DFT results

hybrid DFT (HSE06) predicts that SrRu2BGe2 (space group No. 123) has a density of states within about 0.4 eV of the Fermi level of 0.273 states/eV per atom.

DFT (r2SCAN) gives Sb substituting for Si (site 1 of 2) in NbTi2Si2C5 (space group P3m1) (1 in 8) a density of states within about 0.4 eV of the Fermi level of 0.329 states/eV per atom.

DFT-PBEsol gives a vanadium-for-Zr substitution in Zr2FePd9 (space group No. 123) (1 out of 4) a density of states within about 0.4 eV of the Fermi level of 0.623 states/eV per atom, a spin polarisation near the Fermi level of -13.23 %, a net spin moment of the cell of 9.598 μB and a largest spin moment on one atom of 3.434 μB.

DFT (LDA) predicts that a neutral Sn-on-Hf antisite defect in HfSnS2Te2 (space group No. 156) (24-site supercell) has a density of states within about 0.4 eV of the Fermi level of 0.307 states/eV per atom.

hybrid DFT (HSE06) gives a neutral Ir-on-Rh antisite in Ir3Rh (space group C2/m) (32-atom cell) a density of states within about 0.4 eV of the Fermi level of 0.786 states/eV per atom.

r²SCAN+SOC predicts that WAl5 (space group No. 182) has a density of states within about 0.4 eV of the Fermi level of 0.166 states/eV per atom.

BEEF-vdW gives ZrCo4Cu (space group F-43m) a density of states within about 0.4 eV of the Fermi level of 1.169 states/eV per atom, a spin polarisation near the Fermi level of -64.73 % and a largest spin moment on one atom of 1.335 μB.

DFT (r2SCAN) gives 3R-NbSe2 a density of states within about 0.4 eV of the Fermi level of 0.712 states/eV per atom.

rVV10 gives a Hf-for-Ga substitution in FeCo2Ga (space group No. 225) (12.5% Hf-doped) a density of states within about 0.4 eV of the Fermi level of 0.529 states/eV per atom, a spin polarisation near the Fermi level of -15.54 %, a net spin moment of the cell of 40.8 μB and a largest spin moment on one atom of 2.844 μB.

MS1 gives a neutral V vacancy in LaV2Si2C (space group P4/mmm) (24-atom cell) (remark: doubtful: the cells may be in different spin or electronic states, so their differences needn't come from the stated change) a density of states within about 0.4 eV of the Fermi level of 0.412 states/eV per atom.

MVS gives a Pt-for-Pd substitution (site 1 of 3) in Pd4NiCuSn2 (space group No. 47) (25% Pt-doped) a density of states within about 0.4 eV of the Fermi level of 0.367 states/eV per atom.

mBEEF gives a neutral Zn-on-Ag antisite defect (11-fold site) in MgAg5Zn (space group No. 123) (28-site supercell) a density of states within about 0.4 eV of the Fermi level of 0.293 states/eV per atom.